According to PBEsol ΔSCF on HSE06 geometries, a Si atom (bonded to 4 C at 1.81 to 1.92 Å; bonded to the added C; 3.0 Å into the 4H-SiC from the interface at the Si face (0001) of 4H-SiC) at interstitial C (charge -1; spin moment 1 μB; 3.1 Å into the 4H-SiC from the interface at the Si face (0001) of 4H-SiC) in a stack of SiO2 on the polar faces of 4H-SiC (remark: atoms' shifts narrowly missed their lab check; one small model of the interface; the frozen core made Si's shifts 12% too large in test molecules) has a Si 2p initial-state shift with respect to the average binding energy in the interior of the 4H-SiC without the defect of -0.39 eV and a Si 2p CLS, final-state part (ref. mean line inside defect-free 4H-SiC) of -0.09 eV. At the PBEsol ΔSCF on HSE06 geometries level, a Si atom (bonded to 1 O at 1.64 Å and 3 Si at 2.33 to 2.35 Å; 2.9 Å from the defect's centre; 2.4 Å into the Si from the interface) at a regular Si-Si bond with added F (charge 0; spin moment 1 μB; 0.5 Å into the Si from the interface) in a stack of SiO<sub>2</sub> film on the Si(001) substrate in model 3 (remark: atoms' shifts narrowly missed their lab check; one small model of the interface; the passivant doesn't stay bonded at the defect; the named bond stays whole, and another breaks; the frozen core made Si's shifts 12% too large in test molecules) shows a Si 2p chemical shift due to initial-state effects, relative to the same atom in the defect-free system of 0.05 eV and a core-hole screening contribution to the Si 2p shift with respect to the same atom in the absence of the defect of -0.01 eV. According to r2SCAN ΔSCF, B<sub>Ge</sub>–H<sub>i</sub> in zincblende Si<sub>0.5</sub>Ge<sub>0.5</sub> (an ordered alloy, charge 0, atom: Si with 1 H at 1.62 Å, 3 Ge at 2.39 Å and 1 B at 2.97 Å, 1.6 Å from the defect) (remark: such values missed their lab check; one k-point can split like atoms by about 0.3 eV; the frozen core may make Si's shifts 10 to 20% too large) has a Si 2p BE shift due to initial-state effects, relative to the perfect lattice of 0.65 eV. According to r2SCAN ΔSCF, Se on Si's site next to Sn on Si's site in diamond cubic Si (Fd-3m) (charge 0, atom: Si with 3 Si at 2.32 to 2.34 Å and 1 Se at 2.53 Å, 2.5 Å from the defect) (remark: such values missed their lab check; one k-point can split like atoms by about 0.3 eV; the frozen core may make Si's shifts 10 to 20% too large) has a Si 2p BE shift due to initial-state effects, relative to the perfect lattice of 0.44 eV.